First-principles data

The In_Hf-Sc_Hf complex in monoclinic hafnium oxide (charge -1, spin 1/2, about C1 symmetry, nucleus: Hf with 7 O at 2.02 to 2.28 Å, 4.63 Å from the atom with the most spin) was studied in r2SCAN on HSE06 geometries (remark: a lower, rearranged state exists), where its spin density integrated over the atom's Voronoi cell equals 0.002 electrons.